First-principles data

With r²SCAN+rVV10, we obtain for a surface Rh atom (bonded to 9 Rh, and to C and W of the adsorbate; 0.2 Å above the adsorbate-free surface's top heavy atom; one of 2 alike) beside reacted W(CO)6 (split into C4O4W (on Rh) and 2 × CO (on Rh)) on clean Rh(111) (coverage = 1.01/nm2) (remark: other products may be lower) a min. Rh-Rh bond distance of 2.62 angstrom, a d_max(Rh–Rh) of 2.82 angstrom, a rhodium–carbon bond distance to the adsorbate of 2.05 angstrom and a rhodium–tungsten bond distance to the adsorbate of 3.15 angstrom.